First-principles data

Calculations on dissolved Ca in TiSi<sub>2</sub> (titanium silicide) (space group Fddd, #70) (rich limits from the elemental reference phases or the onset of spontaneous vacancy formation, neglecting secondary compound phases) with RPBE on r2SCAN geometries (remark: the same calculation in r2SCAN missed its lab check) yield a Q (V_Si mechanism, equilibrium, Ti-rich, from the most stable site) of 1.91 eV and an equilibrium activation energy Q for diffusion via Si vacancies in the Si-rich limit, measured from its lowest-energy site of 3.76 eV.